Computed values

crystal; space group; functional; bulk modulus B_0 [GPa]
KNaLa2TiVO8; #99; DFT (r2SCAN); 95
NbGe2; #62; DFT (LDA); 156
CsTbS2; P63/mmc; r²SCAN+rVV10; 48
MnSb2O6; P321; r²SCAN+U; 159
SrLaIr4; R-3m; DFT (r2SCAN); 167
CsSc13In12Hf5Se36; #10; r²SCAN+rVV10; 24
La2TiO5; Pnma; r²SCAN+U; 125
Ni3Ge2; #166; DFT (r2SCAN); 163